Cd$_2$Zn$_4$SOTe$_4$ [C2, no. 5] was studied in r²SCAN, where its mean distance from S to its 4 nearest neighbours equals 2.558 Å and its mean distance from O to its 4 nearest neighbours equals 2.161 Å.